Simulation summary

## ThAu2TlAl (P4/nmm, tetragonal)
DFT-r2SCAN results
shear elastic modulus: 33 GPa
elastic modulus: 88 GPa

## ZrTa2Be2C4 (R-3m, rhombohedral)
DFT-r2SCAN results
shear elastic modulus: 217 GPa
elastic modulus: 514 GPa

## Ta3C2S2 (P-3m1, trigonal)
DFT-r2SCAN results
shear elastic modulus: 51 GPa
elastic modulus: 125 GPa

## BiTa6O10(AsO4)5 (P1, triclinic)
r2SCAN+rVV10 results
shear elastic modulus: 54 GPa
elastic modulus: 134 GPa

## ZnAl2GeN4 (I-4, tetragonal)
DFT-r2SCAN results
shear elastic modulus: 118 GPa
elastic modulus: 297 GPa

## AgTaMoS4 (Cmcm, orthorhombic)
DFT-r2SCAN results
shear elastic modulus: 31 GPa
elastic modulus: 82 GPa

## Li5Tl4Ag4Zn2In5S20 (I-4, tetragonal)
r2SCAN+rVV10 results
shear elastic modulus: 16 GPa
elastic modulus: 43 GPa

## RbLaTi2O6 (Pm-3m, cubic)
r2SCAN+rVV10 results
shear elastic modulus: 111 GPa
elastic modulus: 280 GPa

## La3B3N (P-1, triclinic)
DFT-PBEsol results
shear elastic modulus: 44 GPa
elastic modulus: 110 GPa

## Na12Mg2In8Ge2Se5S19 (Pm, monoclinic)
DFT-r2SCAN results
shear elastic modulus: 32 GPa
elastic modulus: 79 GPa

## Ag8MnGa7O8SeS7 (P1, triclinic)
DFT-r2SCAN results
shear elastic modulus: 15 GPa
elastic modulus: 40 GPa

## NbMoTe3I (C2/m, monoclinic)
r2SCAN+rVV10 results
shear elastic modulus: 18 GPa
elastic modulus: 47 GPa